{"formula": "C12H14Cl2O4", "sg": "C2/c", "xc": "r2SCAN+rVV10", "average net Bader charge per C atom [e]": 0.37, "average net Bader charge per H atom [e]": 0.04, "average net Bader charge per O atom [e]": -1.14, "average net Bader charge per Cl atom [e]": -0.19}
{"formula": "LaScTiIr2", "sg": "I-4m2", "xc": "r2SCAN meta-GGA", "mean Bader basin volume V_Bader of La [Å3]": 22.3, "mean Bader basin volume V_Bader of Sc [Å3]": 10.8, "mean Bader basin volume V_Bader of Ti [Å3]": 11.7, "mean Bader basin volume V_Bader of Ir [Å3]": 30.0}
{"formula": "PaHTeBr", "sg": "R3m", "xc": "r2SCAN+rVV10", "Pa 6d contribution to N(EF) in states per eV per Pa atom": 0.14, "Pa 5f contribution to N(EF) in states per eV per Pa atom": 1.93, "H 1s contribution to N(EF) in states per eV per H atom": 0.00, "Te 5s contribution to N(EF) in states per eV per Te atom": 0.005, "Te 5p contribution to N(EF) in states per eV per Te atom": 0.066, "Br 4p contribution to N(EF) in states per eV per Br atom": 0.030}
{"formula": "Fr4Mn3F10", "sg": "I4/mmm", "xc": "HSE06 hybrid DFT", "computed Eg [eV]": 5.2}